Simulation summary

an isolated pair of neutral Zr and Os atoms, lowest electronic state found, relative to the separate atoms by scalar-relativistic ωB97M-V (remark: not checked against measurements; lacks spin-orbit coupling, which matters here) -> interaction energy (1.8 Å apart) -2.700 eV, interaction energy (2 Å apart) -4.041 eV